Computed values

According to r²SCAN, La₅Pd₂Al (I4/mcm) has a 5d-projected local density of states at the Fermi level per eV per lanthanum atom of 0.68, a 4f-projected local density of states at the Fermi level per eV per lanthanum atom of 0.073, a 4d-projected local density of states at the Fermi level per eV per palladium atom of 0.091 and a 3p-projected local density of states at the Fermi level per eV per aluminum atom of 0.41. At the r²SCAN level, Sr₂FeGa₃ (P6₃/mmc) shows a ΔE_f of -0.28 eV/atom. At the r²SCAN level, Ni₄As₃Se₅ (R3) shows a (ρλ)_max (worst transport axis) of 31.7 ×10⁻¹⁶ Ω m² and a spin polarization of the current of -15 %. According to r²SCAN, SrAuZn₃ (I4mm) has an unscreened free-electron (Drude) plasma energy of 5.79 eV, a lowest bare plasma energy over all polarisations of 4.70 eV, a lowest-energy plasmon of 10.20 eV, a negative of the ratio of the real to the imaginary part of the permittivity at 633 nm of 1.3, an absorptance averaged over the solar spectrum in the opaque limit of 25 % and a visible light transmittance of a 10 nm film of 30 %.